Crystal, Symmetry, Case, Method, Result
ZnMnRbAs2, P42/mmc, -, the study of a magnetic slab (r²SCAN), rise of the most magnetic element's moment at the face -0.01 μB
SnSc15YSi15O56, C2, -, DFT (r2SCAN), net magnetic moment 0.00 μB per atom
Pb2Y7Bi6CdTe24, R3m, -, r²SCAN+rVV10, formation energy -0.83 eV per atom
Rh4PbO8, R-3m, -, DFT (r2SCAN), net magnetic moment 0.00 μB per atom
V4Al3FePb4Sr4O24, P-43m, -, hybrid DFT (HSE06), volume 11.2 Å³ per atom
LiBiO4H2, P21/c, -, hybrid DFT (HSE06), calculated band gap 2.38 eV
ZrHf4Pb5O15, R3m, neutral oxygen monovacancy, DFT (r2SCAN), change of the net moment by a vacancy 0.00 μB
Hf2Sc2SrN5 (101) surface, C2/m, -, DFT (r2SCAN), work function 1.78 eV